First-principles data

With hybrid DFT (HSE06), we obtain for Ba4SbO6 in R-3c a bulk modulus of 68 GPa.
With MS0, we obtain for Cu4Ni in I4/mmm a density of states within about 0.2 eV of the Fermi level of 0.484 states/eV per atom.
Calculations on InCuPd2 in P4/mmm (biaxially strained by -1% in the (110) plane) with DFT (r2SCAN) yield a lattice constant a of 4.063 Å, a lattice constant c of 3.658 Å, a density of 10.76 g/cm³, a mean distance to the nearest neighbour of 2.733 Å, a shortest distance from Pd to its first shell of neighbours of 2.733 Å and a longest distance from Pd to its first shell of neighbours of 2.902 Å.
With HSE06+BSE, we obtain for ZrLa2CaO6 in R3 (at the lattice parameters of CaY2ZrO6) (remark: doubtful) a binding energy of the lowest direct exciton of 0.815 eV, an energy of the lowest bright exciton of 5.529 eV and a refractive index at 589 nm with excitons of 2.117.
Calculations on Hf3YN4 in P63/mmc with PET-OMAD-S (machine-learned potential) yield a shear modulus (Hill average) of 149.7 GPa, a Young's modulus (Hill average) of 368.8 GPa, an elastic constant C11 of 417.7 GPa, an elastic constant C12 of 124.1 GPa, an elastic constant C13 of 144.4 GPa and an elastic constant C33 of 398.0 GPa.
With DFT (r2SCAN), we obtain for In3Ga2AlP6 in Pm (at 3 GPa) an electron effective mass of 0.32 m_e.
Calculations on NiAs-type BaO in P63/mmc (-0.8% biaxial strain in the (11-20) plane) with rigid-ion Morse (force field) yield an energy relative to the unstrained cell of 0.815 meV/atom and a mean in-plane stress, positive in tension of -0.779 GPa.
Calculations on ReU3O12 in Im-3m (+2.25% biaxial strain in (110), no Poisson relaxation) with DFT-PBEsol yield a largest spin moment on one atom of 0.209 μB, an energy relative to the unstrained cell of 17.63 meV/atom and a mean in-plane stress, positive in tension of 6.830 GPa.
With DFT-PBEsol, we obtain for Ni2FeTe4 in C2/m (biaxially strained by -0.5% in the (100) plane) a volume of 19.1 Å³/atom.
With hybrid DFT (HSE06), we obtain for BaB2PbO6 in R-3 a volume of 13.6 Å³/atom.
Measurements on unstrained NaO4I (scheelite type, I41/a) find a = 5.32, c = 11.93 Å and a density of 4.174 g/cm³ (single crystal, X-ray density, X-ray diffraction). Calculations on scheelite-type NaO4I (biaxially strained by -1% in the (001) plane) with DFT-PBEsol yield a lattice constant a of 5.287 Å, a lattice constant c of 11.82 Å, a density of 4.302 g/cm³, a mean distance to the nearest neighbour of 1.907 Å, a shortest distance from Na to its first shell of neighbours of 2.481 Å and a longest distance from Na to its first shell of neighbours of 2.558 Å.
Calculations on GaCo4 in I4/m (biaxially strained by -1.2% in the (001) plane) with MACE-MPA-0 (machine-learned potential) yield a volume of 11.3 Å³/atom.